r2SCAN, from the optical spectrum gives rhombohedral Cd17Sr2 (R-3m) a plasma energy of the free electrons of 4.34 eV.
r2SCAN, from the optical spectrum gives Ho5Si3C (P63/mcm) a plasma energy of the free electrons of 2.03 eV.
r2SCAN+rVV10, from the optical spectrum predicts that trigonal HfGaN2 (P3m1) has a plasma energy of the free electrons of 4.75 eV.
r2SCAN, from the optical spectrum predicts that tetragonal GaBaN (P4/nmm) has a plasma energy of the free electrons of 2.44 eV.
r2SCAN+rVV10, from the optical spectrum predicts that tetragonal BiIn3Rb3Sb2 (P4/nmm) has a plasma energy of the free electrons of 3.92 eV.
r2SCAN, from the optical spectrum gives orthorhombic AlHf3N (Cmcm) a plasma energy of the free electrons of 3.96 eV.
r2SCAN, from the optical spectrum gives orthorhombic BeNiSi (Pnma) a plasma energy of the free electrons of 4.42 eV.
r2SCAN, from the optical spectrum predicts that hexagonal Mn2W (P6_3/mmc) has a plasma energy of the free electrons of 2.00 eV.
r2SCAN, from the optical spectrum predicts that orthorhombic Ni2H (Pnnm) has a plasma energy of the free electrons of 5.24 eV.
r2SCAN, from the optical spectrum gives orthorhombic GaAu3 (Cmce) a plasma energy of the free electrons of 6.29 eV.
r2SCAN, from the optical spectrum predicts that MgSc3CrZr3N8 (R-3m) (wavelength: 633, thickness: 10) has a plasma energy of the free electrons of 4.42 eV.
r2SCAN, from the optical spectrum gives VTc (Pm-3m) a plasma energy of the free electrons of 5.47 eV.
r2SCAN, from the optical spectrum gives CaLaSiI3 (P3m1) a plasma energy of the free electrons of 2.37 eV.
r2SCAN+rVV10, from the optical spectrum gives orthorhombic GaSb (Pbcm) a plasma energy of the free electrons of 3.09 eV.
r2SCAN, from the optical spectrum predicts that cubic CuSeS (P2_13) has a plasma energy of the free electrons of 3.96 eV.
r2SCAN, from the optical spectrum gives tetragonal ZrSc11O16 (I4/mmm) a plasma energy of the free electrons of 3.25 eV.
r2SCAN, from the optical spectrum predicts that hexagonal Ti3AlN2 (P6_3/mmc) has a plasma energy of the free electrons of 2.72 eV.
r2SCAN, from the optical spectrum gives trigonal Al6PtPd2 (P-3m1) a plasma energy of the free electrons of 7.76 eV.
r2SCAN, from the optical spectrum predicts that hexagonal MoIn2S2 (P-6m2) has a plasma energy of the free electrons of 6.03 eV.
r2SCAN, from the optical spectrum gives rhombohedral Al9In6Ca5 (R-3m) a plasma energy of the free electrons of 5.08 eV.
r2SCAN, from the optical spectrum predicts that tetragonal AgBaO2 (P4/mmm) has a plasma energy of the free electrons of 4.26 eV.
r2SCAN, from the optical spectrum predicts that tetragonal NdCa4O5 (I4/m) has a plasma energy of the free electrons of 3.57 eV.
r2SCAN, from the optical spectrum gives tetragonal Bi2K4O (I4/mmm) a plasma energy of the free electrons of 4.89 eV.
r2SCAN, from the optical spectrum predicts that VO2(B) (C2/m) has a plasma energy of the free electrons of 1.51 eV.